ordered Hf0.75Zr0.25S1.75Se0.25 in P1, Nb atom occupying a Hf lattice site (site 2 of 3), substituted fraction x = 1/6 by LDA (remark: doubtful: it includes the strain energy of another functional's geometry) → ΔE_sub 1.95 eV
Ge4Si3C3 in Cm, Sb atom occupying a Ge lattice site (site 3 of 4), substituted fraction x = 1/12 by LDA (remark: doubtful: it includes the strain energy of another functional's geometry) → ΔE_sub 1.75 eV
ordered W0.5Mo0.5S0.75Se1.25 in P3m1, Cr atom occupying a Mo lattice site (site 1 of 2), substituted fraction x = 1/6 by MACE-MPA-0+D3(BJ) (machine-learned potential) → ΔE_sub 1.15 eV
6R-CaSi2 in R-3m, Ga substituting for Si (site 1 of 2), 1 in 16 by PBEsol (remark: doubtful) → ΔE_sub -0.10 eV
diamond (carbon), substitutional B atom, substituted fraction x = 1/54 by PBEsol → ΔE_sub 1.27 eV
Sc3InGa2N6 in Cm, Si atom occupying a Ga lattice site (site 2 of 2), substituted fraction x = 1/4 by PET-OMAD-S (machine-learned potential) → ΔE_sub -0.77 eV
zincblende cadmium selenide, Cl atom occupying a Se lattice site, substituted fraction x = 1/16 by PBEsol → ΔE_sub 0.27 eV
ordered Ge0.25Si0.75 in P3m1, As atom occupying a Si lattice site (site 5 of 9), substituted fraction x = 1/27 by r²SCAN → ΔE_sub 0.64 eV
YScInN3 in P3m1, Ti substituting for Sc, 1 in 4 by PBEsol → ΔE_sub 1.09 eV
BaSb2O6 in P-31m, Sr substituting for Ba, 1 in 6 by r²SCAN → ΔE_sub 0.13 eV
ordered In0.2Ga0.8N in I-4, C atom occupying a N lattice site (next to 4 Ga), substituted fraction x = 1/15 by r²SCAN → ΔE_sub 3.57 eV
Al2NP in P3m1, Ge substituting for P, 1 in 9 by LDA (remark: doubtful: it includes the strain energy of another functional's geometry) → ΔE_sub 2.16 eV
CaCuO2 in P4/mmm, Sr substituting for Ca, 1 in 8 by WC (remark: doubtful: it includes the strain energy of another functional's geometry) → ΔE_sub 0.29 eV
MoPb2 in P3112, Sn atom occupying a Pb lattice site, substituted fraction x = 1/18 by PBEsol → ΔE_sub -0.77 eV
CuZr2 in I4/mmm, Zn substituting for Cu, 1 in 9 by PBEsol → ΔE_sub -0.08 eV
rock-salt LaAs in Fm-3m, Zr substituting for La, 1 in 27 by r²SCAN (remark: doubtful: it includes the strain energy of another functional's geometry) → ΔE_sub 1.36 eV
AuZnGa in P31m, In atom occupying an Au lattice site (next to 6 Ga and 3 Zn), substituted fraction x = 1/9 by r²SCAN → ΔE_sub 1.37 eV
ordered Ge0.75Si0.25 in R3m, Al atom occupying a Si lattice site, substituted fraction x = 1/7 by MACE-MPA-0 (machine-learned potential) → ΔE_sub 0.11 eV
ordered YSc1.5Ga0.5N3 in P3m1, Ba atom occupying an Y lattice site (site 2 of 2), substituted fraction x = 1/8 by PBEsol (remark: doubtful) → ΔE_sub 6.20 eV
LiC in Immm, N atom occupying a C lattice site, substituted fraction x = 1/16 by MACE-MPA-0+D3(BJ) (machine-learned potential) → ΔE_sub -2.00 eV
Hf3S5Se in P3m1, P atom occupying a S lattice site (site 1 of 5), substituted fraction x = 1/20 by PBE+D3(BJ) → ΔE_sub 2.55 eV
SnSi2O6 in C2, vanadium atom occupying a Sn lattice site, substituted fraction x = 1/4 by PBEsol (remark: doubtful) → ΔE_sub -2.21 eV
disilicon dinitride oxide in Cmc21, Sb atom occupying a Si lattice site, substituted fraction x = 1/12 by PBE+D3(BJ) (remark: doubtful: it includes the strain energy of another functional's geometry) → ΔE_sub 6.29 eV
yttrium monoselenide in I4/mmm, P atom occupying a Se lattice site, -2.4% biaxial strain in the (001) plane, 1/16 doping by PBEsol → ΔE_sub -0.22 eV
Zr3NbC4 in R-3m, Hf atom occupying a Nb lattice site, substituted fraction x = 1/4 by PET-MAD-S 1.6 (machine-learned potential) → ΔE_sub -0.91 eV
ordered Mg0.875Zn0.125O in P2/m, P atom occupying an O lattice site (site 4 of 4), substituted fraction x = 1/16 by PBE+D3(BJ) (remark: doubtful: it includes the strain energy of another functional's geometry) → ΔE_sub 9.26 eV
rutile titanium dioxide, Bi atom occupying a Ti lattice site, substituted fraction x = 1/8 by PBEsol (remark: doubtful) → ΔE_sub 7.13 eV
ordered In0.6Al0.4P0.8As0.2 in Cm, Hg atom occupying an In lattice site (site 2 of 3), substituted fraction x = 1/9 by PBEsol → ΔE_sub 1.31 eV
zirconium carbosulfide MAX phase in P63/mmc, P atom occupying a C lattice site, substituted fraction x = 1/8 by r²SCAN → ΔE_sub 0.31 eV
Co7AuIn4 in P2/m, Zn atom occupying an In lattice site (next to 1 Au, 10 Co and 3 In), substituted fraction x = 1/8 by PBEsol → ΔE_sub -0.27 eV
In5AlAs6 in P1, Si substituting for As (site 4 of 6), 1 in 12 by LDA (remark: doubtful: it includes the strain energy of another functional's geometry) → ΔE_sub 1.51 eV
stishovite (silica), N atom occupying an O lattice site, substituted fraction x = 1/16 by PBEsol → ΔE_sub 4.62 eV